Calculated properties

- Al3Ca4Si (Pmm2, No. 25), As replacing Si, 1 in 4: r2SCAN+SOC density of states N(E) averaged over approximately E_F ± 0.4 eV 0.514 states/eV per atom
- Ge11Sn5 (P1, No. 1): DFT-HSE06 density of states N(E) averaged over approximately E_F ± 0.4 eV 0.049 states/eV per atom
- InPt9Ti2 (P4/mmm, No. 123), neutral Pt vacancy (site 3 of 4), 24-atom cell: DFT-r2SCAN density of states N(E) averaged over approximately E_F ± 0.4 eV 0.431 states/eV per atom
- CaInZn (Pnma, No. 62), neutral Ca vacancy, 24-atom cell: r2SCAN+SOC density of states N(E) averaged over approximately E_F ± 0.4 eV 0.420 states/eV per atom
- Ir2PbSn (Amm2, No. 38): optB86b-vdW density of states N(E) averaged over approximately E_F ± 0.4 eV 0.481 states/eV per atom
- HfMn2O3 (P-62c, No. 190): DFT-PBEsol density of states N(E) averaged over approximately E_F ± 0.4 eV 0.510 states/eV per atom, degree of spin polarisation around E_F 15.82 %, largest on-site spin moment 3.426 μ_B, energy relative to the composition-weighted average of HfO and MnO in their P-62m forms -190.6 meV per atom
- Nb3Pd2 (I4/mmm): r2SCAN+D3(BJ)-ATM density of states N(E) averaged over approximately E_F ± 0.4 eV 0.705 states/eV per atom
- S4VW (P-3m1, No. 164): MS-PBEl density of states N(E) averaged over approximately E_F ± 0.4 eV 0.153 states/eV per atom, degree of spin polarisation around E_F -52.31 %, largest on-site spin moment 0.984 μ_B
- BaCu2InS4 (I-42m, No. 121), neutral antisite In on the Ba sublattice, 32-atom cell: r2SCAN+rVV10+SOC (remark: doubtful: the average over energy may be far from the value at the Fermi level itself, and can even change the other way) density of states N(E) averaged over approximately E_F ± 0.4 eV 0.340 states/eV per atom
- HfN8Ti7 (Cmmm, No. 65), neutral Ti vacancy (site 3 of 4), 32-atom cell: r2SCAN+SOC density of states N(E) averaged over approximately E_F ± 0.4 eV 0.360 states/eV per atom
- AgMg2Ni (P4/mmm, No. 123), Zn replacing Ag, 1 in 8: DFT-r2SCAN density of states N(E) averaged over approximately E_F ± 0.4 eV 0.407 states/eV per atom
- linzhiite (iron disilicide): r2SCAN+SOC density of states N(E) averaged over approximately E_F ± 0.4 eV 0.376 states/eV per atom
- Heusler-type trimanganese silicide: LDA (VWN) density of states N(E) averaged over approximately E_F ± 0.4 eV 1.073 states/eV per atom, degree of spin polarisation around E_F 51.44 %, largest on-site spin moment 1.908 μ_B; vs experimental value: ordered moment = 2 μB (Heusler type, for Mn, Mn I site, approximate)
- C2GeInMo4 (P-6m2, No. 187), Cl replacing C, 1 in 8: rev-vdW-DF2 density of states N(E) averaged over approximately E_F ± 0.4 eV 0.576 states/eV per atom
- C2Hf3N4Zr3 (P3m1, No. 156), O replacing C (next to 6 Zr), 1 in 6: DFT-PBEsol density of states N(E) averaged over approximately E_F ± 0.4 eV 0.266 states/eV per atom
- Ge3NiSr (I4mm, No. 107), Fe replacing Ni, 1 in 5: vdW-DF-cx density of states N(E) averaged over approximately E_F ± 0.4 eV 0.381 states/eV per atom